First-principles data

Formula, System, Functional, Remark, Summed spin population Σρ(Hf) [electrons], Summed spin population Σρ(Mg) [electrons], Summed spin population Σρ(O) [electrons], Summed spin population Σρ(S) [electrons]
monoclinic HfO2, "complex of sulfur on the oxygen site and magnesium on the hafnium site, +1 charge state, spin-1/2, at the O site with 3 Hf neighbors at an average distance of 2.08 Å, near-C1 symmetry", DD-PBE0 on HSE06 geometries, this charge is never the stable one, 0.03, 0.00, 0.37, 0.60